First-principles data

HSE06 run on Ni₂YLaGe₄(110) surface (No. 38), 5.9 Å slab finished: density of states within about 0.2 eV of the Fermi energy = 0.295 states/eV per atom